Crystal & Space group & System & Theory & Remark & Electron affinity [eV] \\
\hline
Cd$_{4}$ZnS$_{3}$Se$_{2}$ (010) & No. 8 & 6.2-Å-thick slab & DFT-r2SCAN & - & 3.89 \\
Ga$_{4}$AlAsSb$_{4}$ (010) & No. 8 & 8.5-Å-thick slab & DFT (LDA) & - & 4.00 \\
SnAs & No. 160 & free-standing 2D crystal, number of layers: 1 & HSEsol+SOC & - & 3.98 \\
Y$_{2}$CoMnO$_{6}$ (010) & No. 14 & 11.1-Å-thick slab & DFT-r2SCAN & - & 4.49 \\
IrInO4 & P2/c & (001) surface, 10.6 Å film & DFT-HSE06 & doubtful & 6.20 \\
WMoSSe$_{3}$ & No. 6 & free-standing 2D crystal, 2 ML & DFT-r2SCAN & doubtful & 4.42 \\
Ba$_{4}$SbTe$_{2}$Cl (100) & No. 139 & 10.3-Å-thick slab & DFT-HSE06 & - & 2.18 \\
ZrMo2SiC4 & P3m1 & (11-20) surface, 6.8 Å film & HISS+SOC & doubtful & 3.91 \\
WMoS$_{3}$Se & No. 12 & free-standing 2D crystal, 3 ML & vdW-DF-cx & doubtful & 4.07 \\
Sc$_{2}$Te$_{3}$ (010) & No. 71 & 14.4-Å-thick slab & DFT-HSE06 & - & 4.22 \\
Rb$_{2}$Hg$_{2}$SnI$_{4}$ (101) & No. 139 & 18.8-Å-thick slab & DFT-r2SCAN & - & 4.06 \\
PbSnPo$_{2}$ (11$\bar{2}$0) & No. 166 & 9.2-Å-thick slab & MS2 & - & 4.07 \\
HgGeS & - & film, in (11$\bar{2}$0) orientation,, about 9 Å thick, with silicon in place of the outermost germanium & DFT (LDA) & - & 4.83 \\
Cs$_{2}$AuCdO (010) & No. 11 & 9.7-Å-thick slab & MVS & - & 1.74 \\
beta-CsBiS$_{2}$ (001) & - & 10.8-Å-thick slab & DFT-r2SCAN & - & 2.40 \\
TeSe$_{2}$ & - & free-standing 2D crystal & r²SCAN+rVV10 & - & 5.16 \\
USeO$_{5}$ & No. 11 & free-standing 2D crystal, number of layers: 1 & HSE06+D3(BJ) & - & 3.99 \\
Cd$_{4}$S$_{3}$Te (010) & No. 8 & 4.2-Å-thick slab & r²SCAN+rVV10 & - & 3.50 \\
In$_{4}$Se$_{3}$S & - & Ga-on-In substitution (GaIn) (site 1 of 4) in a sheet, 6.25% Ga doping & DFT-HSE06 & - & 4.19 \\
LiCaAs & Pnma & (001) surface, 15.7 Å film & DFT-r2SCAN & - & 1.57 \\
trigonal ordered Rb$_{0.5}$K$_{1.5}$NaAs(11-20) surface & P3m1, trigonal & thickness t = 10.6 Å & DFT-HSE06 & - & 2.35 \\
CsHSe (11$\bar{2}$0) & No. 160 & 8.4-Å-thick slab & HLE17 & - & 1.77 \\
Zn$_{5}$S$_{2}$SeTe$_{2}$ (11$\bar{2}$0) & No. 160 & 4.0-Å-thick slab & DFT-PBEsol & - & 3.01 \\
K$_{2}$Pd$_{3}$Te$_{4}$ (001) & No. 69 & 13.5-Å-thick slab & TASK & - & 2.50 \\
HgAlSCl & P3m1 & (11-20) surface, 3.6 Å film & DFT-r2SCAN & - & 2.66 \\
LiBa$_{2}$CuP$_{2}$ (11$\bar{2}$0) & No. 187 & 4.3-Å-thick slab & HLE16 & - & 1.53 \\
vacancy-ordered double perovskite Rb$_{2}$PdBr$_{6}$ (110) & No. 225 & 10.9-Å-thick slab & DFT-r2SCAN & - & 5.86 \\
KICl$_{2}$ (001) & No. 15 & 17.3-Å-thick slab & DFT-r2SCAN & - & 4.01 \\
CdHgTe$_{2}$ (001) & No. 62 & 12.0-Å-thick slab & TASK & - & 3.22 \\
InAlSe2 & C2/c & (001) surface, 9.8 Å film & DFT (LDA) & - & 3.93 \\
CsYCdBr$_{6}$ (11$\bar{2}$0) & No. 149 & 3.6-Å-thick slab & DFT-PBEsol & - & 2.80 \\
LaBr$_{3}$ & - & film, in (0001) orientation,, about 11 Å thick, with chlorine in place of the outermost bromine & DFT-PBEsol & - & 3.29 \\